Calculated properties

a-SiO2 with an OH site density of 4.1 sites/nm², reaction O-H* + Ru(dmbd)(CO)3 → O-Ru(CO)3(dmbd·H)* (Ru(dmbd)(CO)3 = tricarbonyl(2,3-dimethylbutadiene)ruthenium) at a full inhibitor layer of bis(dimethylamino)dimethylsilane (bound by SiMe2(NMe2)2 + H* → SiC4H12N* + C2H7N; 2.1 per nm²), less one molecule per cell,, 1.45 nm² periodic slab, gas held at 10 Pa
functional: transition-state theory on HSE06-D3(BJ)//r2SCAN+rVV10
remark: not checked against measurements; one patch of a glass that a learned potential made; the reference layer relaxed to a lower form; the slab has a lower form; with estimated vibrations
log10 of the rate constant of the reaction from the adsorbed state in s⁻¹ (250 °C): -9.6